First-principles data

| Formula | Space group | Theory | E_hull [meV/atom] | Cohesive energy [eV per atom] | Mass density [g/cm3] |
|---|---|---|---|---|---|
| brownmillerite In2Sr2O5 | Ima2 | DFT-r2SCAN | 46 | 4.87 | 5.73 |